Calculated properties

ωB97M-V//ωB97X-D3(BJ) run on TaBr3 + Cl⁺ + 2e⁻ channel in the electron ionization of gas-phase TaClBr3 (remark: not checked against measurements; a ground state's spin is unsure) finished: thermodynamic threshold (T = 0 K) = 17.45 eV
scalar-relativistic LDA run on free pair of neutral hafnium and platinum atoms, lowest electronic state found, head-on collision, by centre-of-mass energy (remark: not checked against measurements) finished: r_min(E = 300 eV) = 0.985 angstrom, r_min(E = 1000 eV) = 0.762 angstrom, r_min(E = 3000 eV) = 0.580 angstrom
r²SCAN+rVV10 run on TiF4 on the (101) face of low-cristobalite SiO2 bearing 4.9 single silanol groups per nm², coverage 0.61 per nm², intact finished: shortest adsorbate–surface Ti–O distance = 2.30 angstrom, d_min(H···F) for O-H···F hydrogen bonds donated by the surface = 1.73 angstrom, largest Ti-F bond length change upon adsorption = 0.079 angstrom
r2SCAN run on TiN (Fm-3m), Ag diffusion by exchange with a vacancy, on Ti's site, paired with a vacancy of Ti (remark: not checked against measurements) finished: vacancy–solute binding energy, positive for attraction = 0.00 eV
ωB97M-V//ωB97X-D3(BJ) run on the gas-phase dissociation Fe(CO)4(SMe2)⁺ → Fe(CO)3(SMe2) + CO⁺ (remark: not checked against measurements; the double hybrid and the other functionals disagree; a ground state's spin is unsure) finished: ΔE_diss(0 K) = 8.87 eV
LDA run on Sc/F co-substituted polar orthorhombic ZrO2, Sc at 3.12% of the cation sublattice and F at 1.56% of the anion sublattice, stress-free, one quasi-random Zr31ScO63F cell, lowest unconstrained path found for polarization reversal in 32 formula units (remark: not checked against measurements; its saddle is one of uniform reversal) finished: polarization switching barrier = 39.1 meV per formula unit
HSE06+rVV10 on r²SCAN+rVV10 geometries run on single Nb atom on freestanding pristine monolayer 1T-ZrS2 (remark: the same calculation in r2SCAN+rVV10 missed its lab check; may not be converged) finished: adsorption energy at the most stable site, relative to the isolated atom (positive = bound) = 5.02 eV, transition-state energy relative to the isolated atom, for passage through the sheet = -2.43 eV
HSE06-D3//r²SCAN+rVV10 run on Zr(NEtMe)4 adsorbed on amorphous InGaZnO4 with 6.9 OH per nm², coverage 0.43 per nm², intact (remark: not checked against measurements; one small patch, and a learned potential made the glass; the surface is metastable, as it has a lower form; at best metastable, as a reacted form is lower in r2SCAN+rVV10) finished: E_ads (negative for stable adsorption) = -2.22 eV
LAK on r²SCAN geometries run on amorphous In-Zn oxide (In:Zn = 1:3), O atom (of a hydroxyl; neighbours Zn at 1.99 Å (which has 4 O), Zn at 2.01 Å (4 O), Zn at 2.02 Å (4 O); H at 0.995 Å; 1.0 Å from the defect) at interstitial H (charge +1; as a hydroxyl; nearest metals Zn at 2.5 Å, Zn at 2.5 Å, Zn at 2.5 Å, Zn at 2.6 Å and Zn at 2.7 Å) (remark: such values missed their lab check; a learned potential made the glass) finished: ¹⁷O C_Q = -4.51 MHz, EFG tensor asymmetry = 0.55
r²SCAN + harmonic transition-state theory run on Cu (Fm-3m), migration of the I interstitial, at rest I takes a site of Cu and pushes that atom out (remark: not checked against measurements; the small cell strains the interstitial, raising its energy; the small cell strains the saddle, raising its energy; most of the impurity would be trapped at vacancies, so a measured diffusivity would be lower) finished: log₁₀ D (D in m²/s) at 100 °C = -20.6, log₁₀ D (D in m²/s) at 400 °C = -14.8, log₁₀ D (D in m²/s) at 800 °C = -12.1, effective activation energy of diffusivity, −kB d(ln D)/d(1/T), at 400 °C = 0.97 eV, log10 of the diffusion pre-exponential factor D0 (m²/s) at 400 °C = -7.5
r²SCAN-D4//rev-vdW-DF2 run on sublimation 1/2 In2(CH2SiMe3)4(OSiMe3)2(s) → InC11H31OSi3(g) (CH2SiMe3 has SMILES C[Si](C)(C)[CH2-]), molecular crystal, space group P-1, 2 formula units per primitive cell (remark: the same calculation in rev-vdW-DF2 missed its lab check on differences between like compounds) finished: electronic energy change on sublimation (no vibrational terms) = 171.7 kJ mol⁻¹, subl. enthalpy (298 K, ΔE_static − 2RT approximation) = 166.7 kJ mol⁻¹
DD-r²SCAN run on MgO (Fm-3m), vacancy of O next to a vacancy of O, in its lowest form at each charge (remark: not checked against measurements) finished: defect relaxation volume for q = 0 = 4.0 Å^3, lowest (most negative or least positive) strain derivative of the formation energy among defect orientations, (001) biaxial tension, q = 0 = -65 meV/%, biaxial strain coefficient of the defect formation energy ((001) plane, tensile positive), highest value over all orientations, charge state 0 = -60 meV/%, lowest slope of formation energy vs. tensile strain among defect orientations, uniaxial stress along [110], charge 0 = -30 meV/%, strain sensitivity of the defect formation energy under [110] uniaxial tensile stress, signed maximum over orientations (q = 0) = -28 meV/%
harmonic transition-state theory on RPBE//rev-vdW-DF2 run on the reaction MoH2Cp2* → MoH2(cyclo[CCHCHCHCH])(Cp)* + H* on Si-terminated tetragonal MoSi2(112) precovered with 15.7 Si per nm², 1.65 nm² cell (remark: the surface itself rearranges; the layer rearranges into a lower form than its reference; an adsorbed state may be short-lived; the barrier may be far too high, as the path may not begin at the reactant's lowest pose; the search may have missed a lower arrangement of the layer; the layer is metastable; may be too fast, as any rise to the separated fragments isn't counted) finished: log10(kf/s⁻¹) at 200 °C = -9.5, log10(kf/s⁻¹) at 300 °C = -5.5, log10(kf/s⁻¹) at 400 °C = -2.7
r²SCAN ΔSCF on HSE06 geometries run on amorphous SiO2 on amorphous InGaZnO4 (model 2), O atom (bonded to 1 Si at 1.63 Å, 1 Zn at 1.91 Å and 1 In at 2.18 Å; 0.9 Å into the amorphous InGaZnO4 from the interface) in a stack (remark: atoms' shifts narrowly missed their lab check; one small model of the interface) finished: O 1s chemical shift from the average binding energy in the bulk-like region of the amorphous InGaZnO4 = 1.17 eV
transition-state theory on HSE06-D3(BJ)//r²SCAN+rVV10 run on OH-terminated a-MoO3 (4.1 OH/nm²) as a model for molybdenum native oxide, reaction C2H5O* → C2H4 + OH* at a full inhibitor layer of ethanol (bound by EtOH + OH* → C2H5O* + H2O; 3.4 per nm²), 1.46 nm² cell (remark: r2SCAN+rVV10 missed its lab check on layers' densities and losses; from a constrained structure, not a true saddle; one patch of a glass that a learned potential made; the loss may only thin the layer; with estimated vibrations) finished: log10 of the net rate per site in s⁻¹ at 150 °C, ignoring competing reactions = -5.8, log10 of the net rate per site in s⁻¹ at 250 °C, ignoring competing reactions = -2.1, log10 of the net rate per site in s⁻¹ at 350 °C, ignoring competing reactions = 0.4, log10 of the net rate per site in s⁻¹ at 450 °C, ignoring competing reactions = 2.2
HSE06 run on zinc-blende SiGe (F-43m), Zn on Si's site, an ordered alloy, in its lowest form at each charge (remark: not checked against measurements) finished: defect level E(0/-1) − Ev, hydrostatic strain with ΔV/V₀ = -1.5% = 0.138 eV, defect level E(0/-1) − Ev, hydrostatic strain with ΔV/V₀ = +1.5% = 0.144 eV, defect level (0/-1) above Ev with -2% biaxial strain in the (001) plane, in the energetically preferred orientation = 0.108 eV, Fermi level above EV at which the stable charge state changes between 0 and -1, for the lowest-energy defect orientation at -1% strain under uniaxial stress along [110] = 0.053 eV, Fermi level above EV at which the stable charge state changes between 0 and -1, for the lowest-energy defect orientation at +1% strain under uniaxial stress along [110] = 0.124 eV
r²SCAN on r²SCAN+rVV10 geometries run on clean Al(111) surface, surface Al atom (bonded to 7 Al, and to O and Mo of the adsorbate; 0.1 Å below the adsorbate-free surface's top heavy atom; one of 2 alike) beside reacted MoO2Cl2 (split into ClMo (on Al), 2 × O (on Al) and Cl (on Al)), coverage 0.91 per nm² (remark: other products may be lower) finished: ground-state partial charge on Al from Bader analysis = 0.92 e, Bader charge of Al with the core hole (hole charge included) = -0.73 e
detailed balance with unit sticking on r²SCAN+rVV10//rev-vdW-DF2 run on SiH3I on the Ni/Si-terminated NiSi(010) surface (b < a < c setting) (remark: the same calculation in rev-vdW-DF2 missed its lab check on binding energies; some starts fell apart, so it may be short-lived) finished: log10(kd/s⁻¹) for desorption at 200 °C = 2.5, log10(kd/s⁻¹) for desorption at 300 °C = 5.0, log10(kd/s⁻¹) for desorption at 400 °C = 6.7
ωB97M-V//r²SCAN+rVV10 with a CCSD(T) cluster correction run on otherwise hydrogen-covered silicon (001)-(2×1) surface, reaction Ge2H5* → GeH* + GeH4(g) (elimination from an adsorbed fragment; the group's GeH3 leaves with one of its own H atoms) at the two atoms of one dimer (Si-Ge2H5 and Si-H), 2.36 nm² cell (remark: not checked against measurements) finished: reaction energy to the separated products = 1.73 eV, reaction energy to the adsorbed products, before desorption = 1.43 eV, ΔE_des of the gaseous product = 0.30 eV
r²SCAN + Boltzmann transport run on hexagonal WC (remark: this method missed its lab check) finished: ρph along the a axis at 673 K = 39.0 μΩ cm, ρc(673 K), phonon-limited = 38.6 μΩ cm, orientationally averaged phonon-limited resistivity at 673 K = 38.9 μΩ cm
B3LYP-D4/C-PCM with 12 explicit outer waters run on [Hg(C3H4N2)(OH)(H2O)2]⁺ cation in water, seesaw, singlet, ligand bound by 1 ring N, protonated at ring N; ligand, in any protonation state: pyrazole (remark: a structure keeps a stray imaginary mode) finished: avg. d(Hg–N_ring) = 2.074 angstrom, average Hg–O distance to the hydroxo ligands = 2.013 angstrom, mean Hg–O(water) bond distance = 2.741 angstrom, count of donated hydrogen bonds to outer-sphere water = 5, number of H-bonds accepted by the solute from the outer waters = 2
PBEsol run on copper adatom on rhodium (110) finished: place-exchange energy with a surface atom = 0.479 eV
r²SCAN + transition-state theory with a kT/h prefactor run on near-interfacial V_O in an amorphous HfO2/Al2O3 bilayer, both layers amorphous, 0.1 Å into the amorphous Al2O3 from interface 1, total charge +2, reaction: H in the O vacancy + H on a nearby anion → the vacancy + H2 (remark: one path at one site in one model; not checked against measurements) finished: log10 of the zero-point-energy-corrected forward reaction frequency in Hz (s⁻¹) at 125 °C = 10.7, log10 of the zero-point-energy-corrected forward reaction frequency in Hz (s⁻¹) at 400 °C = 11.9, base-10 logarithm of the reverse rate constant (s⁻¹) including zero-point energy at 125 °C = -3.3, base-10 logarithm of the reverse rate constant (s⁻¹) including zero-point energy at 400 °C = 3.6
rev-vdW-DF2 run on surface decomposition of SiBrI3* to SiI3* + Br* on the Si termination of Mo3Si(110) (remark: this method missed its lab check; it probably has a faster way to split; no saddle was found on the path) finished: maximum energy along the proposed reaction path, relative to the adsorbed reactant = 0.47 eV, maximum energy along the proposed reaction path, relative to the gas-phase reactant = -2.02 eV
LAK on r²SCAN geometries run on amorphous In-Zn oxide (In:Zn = 1:5), Zn atom (bonded to 4 O; 3.32 Å from the defect) at an O vacancy holding one H (charge +1; as H on metal; the missing O was bonded to 1 In and 4 Zn; nearest metals Zn at 1.8 Å, Zn at 2.2 Å, In at 2.2 Å, Zn at 2.6 Å and Zn at 2.7 Å) (remark: such values missed their lab check; a learned potential made the glass) finished: C_Q(⁶⁷Zn) = -10.2 MHz
HSE06 on r²SCAN+rVV10 geometries run on polar Pca2₁ phase of Hf0.5Zr0.5O2 with 6.25 cat.% Mn and compensating vacancies on 3.12% of O sites, stress-free, one quasi-random Hf15Zr15Mn2O62 cell, lowest unconstrained path found for polarization reversal in 32 formula units (remark: not checked against measurements) finished: polarization switching barrier = 41.7 meV per formula unit
PBEsol run on Sb substituting for Si at the (101) twin boundary in C54 TiSi2, one solute atom per 0.80 nm², with a the shortest axis and c the longest (remark: not checked against measurements) finished: Rice-Wang strengthening energy per solute atom (positive = strengthening, negative = embrittling), solute left at its as-cleaved site = -1.60 eV
r²SCAN+rVV10 run on N2H4 on an initially clean (110) surface of RuAl, coverage 1.00 per nm², intact finished: deformation energy of the surface = 0.15 eV, deformation energy of the adsorbate = 0.34 eV, adsorbate-surface interaction energy E_int at the adsorbed geometry = -2.14 eV, Ec^nl contribution to E_ads = -0.27 eV, change in zero-point vibrational energy on adsorption = 0.08 eV, largest harmonic wavenumber of the adsorbed species = 3521 cm^-1
harmonic transition-state theory on optB88-vdW//rev-vdW-DF2 run on step in which adsorbed CHCHCCHCHC and adsorbed O react to give adsorbed CCHCHCCHC and adsorbed OH on Ru(10-11) (remark: the same calculation in rev-vdW-DF2 missed its lab check on barriers) finished: log10 of the forward rate coefficient in s⁻¹ per surface site at 200 °C, for unit coverages of the reactants = -1.6, log10 of the forward rate coefficient in s⁻¹ per surface site at 300 °C, for unit coverages of the reactants = 0.9, log10 of the forward rate coefficient in s⁻¹ per surface site at 400 °C, for unit coverages of the reactants = 2.8, log10 of the reverse rate constant in s⁻¹ at 300 °C, per site at unit coverages = 1.6
non-spin-polarized r²SCAN+rVV10//rev-vdW-DF2 run on CH3CNCH3* → CH3NCCH2* + H* step on an Al3Sc(111) slab (remark: the same calculation in rev-vdW-DF2 missed its lab check; these minima needn't be the lowest) finished: ETS − E_min, with min the local minimum just before the transition state = 0.885 eV, ETS − E(local minimum just after the TS) = 0.772 eV
HSE06 (relaxed in HSE06) run on O vacancy occupied by two H in amorphous In-Ga-Zn oxide with In:Ga:Zn = 3:1:1 (remark: a learned potential made the glass; not checked against measurements) finished: std. dev. of ΔEr per H over sites, vacancy filled from H2 gas, charge 0 when empty and 0 when filled, Fermi level at the conduction band minimum = 0.18 eV
rev-vdW-DF2//r²SCAN+rVV10 run on model native oxide of Cu: Cu2O(100), bridging OH coverage 5.6 per nm², reaction O-[C4H12NSi]* + Hf(NMe2)4 → O-Hf(NMe2)3* + [C4H12NSi]NMe2 (Hf(NMe2)4 = tetrakis(dimethylamido)hafnium) at a full inhibitor layer of bis(dimethylamino)dimethylsilane (bound by SiMe2(NMe2)2 + H* → SiC4H12N* + C2H7N; 1.4 per nm²), 1.43 nm² cell (remark: not checked against measurements; other bonds change too) finished: reaction energy before product desorption, relative to the separated reactants = 0.23 eV, E(separated products) − E(separated reactants) = -0.41 eV